Computed values

nisbite (NiSb2) by PET-OMat-S (machine-learned potential) => ΔH_f -0.19 eV/atom [experiment: formation enthalpy = -74.1 kJ/mol (ε)]
YAl3N4 [Cmmm, #65] by LDA (remark: doubtful: it includes the strain energy of another functional's geometry) => ΔH_f -1.48 eV/atom
MnP-type PdGe [Pnma] by PBEsol => ΔH_f -0.52 eV/atom
ZrSSe [P3m1, #156] by rSCAN (remark: doubtful: it includes the strain energy of another functional's geometry) => ΔH_f -1.69 eV/atom
Al4PN3 [P-43m, #215] by PBEsol => ΔH_f -1.00 eV/atom
Cd2HgZn2Se5 [Cm, #8] by PET-OMAD-S (machine-learned potential) => ΔH_f -0.52 eV/atom
Ag2S [Cmcm, #63] by PBE+D3(BJ) (remark: doubtful: it includes the strain energy of another functional's geometry) => ΔH_f -0.03 eV/atom [experiment: Ag2S (rhombic, P21/c): formation enthalpy = -32 kJ/mol (298 K)]
Al6WO12 [R-3] by PBEsol => ΔH_f -2.83 eV/atom
CaGe2 [P-3m1, #164] by PBE => ΔH_f -0.46 eV/atom
Ni2CuTe4 [Fd-3m, #227] by LAK (remark: doubtful: it includes the strain energy of another functional's geometry) => ΔH_f -0.11 eV/atom
AlTaO4 [C2/m, #12] by PBEsol => ΔH_f -3.00 eV/atom
ordered PbSi1.5Ge2.5 [C2, #5] by PBEsol => ΔH_f 0.16 eV/atom
InGaSe2 [P-3m1] by LDA (remark: doubtful: it includes the strain energy of another functional's geometry) => ΔH_f -0.49 eV/atom
ordered SrTe0.25S0.75 [Pm-3m, #221] by r²SCAN => ΔH_f -2.29 eV/atom
Cd2PCl [R3m] by BLYP (remark: doubtful: it includes the strain energy of another functional's geometry) => ΔH_f -0.46 eV/atom
Bi2AlGaO6 [R3, #146] by r2SCAN+rVV10 => ΔH_f -2.03 eV/atom
Bi2Sb2SeTe5 [Pm, #6], freestanding sheet, 1-layer by rVV10 (remark: doubtful: it includes the strain energy of another functional's geometry) => ΔH_f -0.09 eV/atom
LiAuSn2 [P-3m1] by LDA (remark: doubtful: it includes the strain energy of another functional's geometry) => ΔH_f -0.35 eV/atom
HfGeW2O10 [Pmm2, #25] by rVV10 (remark: doubtful: it includes the strain energy of another functional's geometry) => ΔH_f -2.33 eV/atom
Sn5Pb3S2Se2Te4 [P1, #1] by PBEsol => ΔH_f -0.39 eV/atom
B20 CrSi by WC (remark: doubtful: it includes the strain energy of another functional's geometry) => ΔH_f -0.32 eV/atom [experiment: formation enthalpy = -15 kcal/mol (298 K)]
Pt4Bi7Sb [R3, #146] by PET-OMat-S (machine-learned potential) => ΔH_f -0.22 eV/atom
Pd3PtAs8 [R-3, #148] by PET-OMAD-S (machine-learned potential) => ΔH_f -0.39 eV/atom
MgAl2H8 [P-3m1], sheet, 1 layer by LDA => ΔH_f -0.08 eV/atom
MnBi2Te4 [R-3m], sheet, 1 layer by SevenNet-l3i5 (machine-learned potential) (remark: doubtful: it includes the strain energy of another functional's geometry) => ΔH_f -0.19 eV/atom
TiMo2Si6 [C222] by PET-MAD-S 1.6 (machine-learned potential) => ΔH_f -0.46 eV/atom
Mo2ReS3Se3 [Cm, #8] by PET-OMAD-S (machine-learned potential) (remark: doubtful: it includes the strain energy of another functional's geometry) => ΔH_f -0.66 eV/atom
Mn3Pd3Si2Ge [P-6, #174] by MACE-MPA-0 (machine-learned potential) => ΔH_f -0.41 eV/atom
Sr2ZrTiO6 [I4/m, #87] by PBE (remark: doubtful: it includes the strain energy of another functional's geometry) => ΔH_f -3.19 eV/atom
MnFe2 [P-3m1, #164] by PBE => ΔH_f 0.07 eV/atom
Si3Ge2Sn [P3m1, #156] by RPBE (remark: doubtful: it includes the strain energy of another functional's geometry) => ΔH_f 0.12 eV/atom
MgZn2O3 [Cmc21] by WC (remark: doubtful: it includes the strain energy of another functional's geometry) => ΔH_f -1.92 eV/atom